Calculated properties

the reaction cyclo[C(CCH)CHCHCHCHCH]* → cyclo[C(CCH)CCHCHCHCH]* + H* on Mo(110) precovered with 10.7 O per nm² (1.12 nm² cell) was studied in r2SCAN+rVV10//rev-vdW-DF2 (remark: the same calculation in rev-vdW-DF2 missed its lab check on clean surfaces' barriers; the layer has a lower arrangement that the search missed; the layer rearranges into a higher form than its reference, and a lower one may exist; any barrier to entering the layer is left out), where its transition-state energy referenced to the vapor-phase reactant equals -2.58 eV.

the reaction AlH3(N(CH3)3)* → AlH2(N(CH3)3)* + H* on Al/Sc-terminated Al3Sc(111) precovered with 16.4 Al per nm² (1.16 nm² cell) was studied in RPBE//rev-vdW-DF2 (remark: the barrier may be too high, as the path starts above the reactants' lowest state; the surface itself rearranges), where its transition-state energy referenced to the vapor-phase reactant equals 0.08 eV.

Within RPBE//rev-vdW-DF2, the elementary step CH3CH2OH* → CH3CHOH* + H* on Cl-covered Rh(111) with 6.0 preadsorbed Cl atoms per nm² (supercell area of 1.01 nm²) (remark: any barrier to entering the layer is left out) is found to have a transition-state energy referenced to the vapor-phase reactant of 1.13 eV.

SiI2* dissociation into SiI* and I* on Si-terminated C54 TiSi2(111) with 17.6 Si adatoms per nm² (supercell area of 1.36 nm²) was studied in r2SCAN+rVV10//rev-vdW-DF2 (remark: the same calculation in rev-vdW-DF2 missed its lab check on clean surfaces' barriers; the layer has a lower arrangement that the search missed; the surface itself rearranges; the layer rearranges into a lower form than its reference; the search may have missed a lower arrangement of the layer), where its transition-state energy referenced to the vapor-phase reactant equals -2.74 eV.

O-precovered Ir(111) (5.8 × 10¹⁴ O cm⁻²): O2* → 2 O* (supercell area of 1.03 nm²) was studied in rev-vdW-DF2 (remark: this method missed its lab check on clean surfaces' barriers; any barrier to entering the layer is left out), where its transition-state energy referenced to the vapor-phase reactant equals -1.15 eV.

the reaction Ru(EtCp)(dmpd)* → Ru(cyclo[C(CHCH3)CHCHCHCH])(dmpd)* + H* on Ru(0001) precovered with 10.1 H per nm² (1.59 nm² cell, dmpd: 2,4-dimethylpentadienyl) was studied in optB88-vdW//rev-vdW-DF2 (remark: the same calculation in rev-vdW-DF2 missed its lab check on clean surfaces' barriers; the search may have missed a lower arrangement of the layer; any barrier to entering the layer is left out), where its transition-state energy referenced to the vapor-phase reactant equals -0.70 eV.

the elementary step Si3H8* + * → SiH3SiH2* + SiH3* on Si-terminated CoSi2(111) was studied in r2SCAN+rVV10//rev-vdW-DF2 (remark: the same calculation in rev-vdW-DF2 missed its lab check), where its transition-state energy referenced to the vapor-phase reactant equals 0.24 eV.

the reaction Ni(acac)2* → Ni(CH3C(O)CHC(CH2)O)(acac)* + H* on Ni/Si-terminated NiSi(111) precovered with 2.6 H per nm² (1.54 nm² cell, acac: acetylacetonate) was studied in rev-vdW-DF2 (remark: this method missed its lab check on clean surfaces' barriers), where its transition-state energy referenced to the vapor-phase reactant equals -1.22 eV and its coverage-induced shift of the transition-state energy from its clean-surface value, both relative to the gas phase equals 0.78 eV.

Within rev-vdW-DF2, the reaction HCl* → Cl* + H* on Si-terminated tetragonal MoSi2(112) precovered with 3.2 Cl per nm² (supercell area of 1.24 nm²) (remark: this method missed its lab check on clean surfaces' barriers; any barrier to entering the layer is left out) is found to have a transition-state energy referenced to the vapor-phase reactant of 0.01 eV.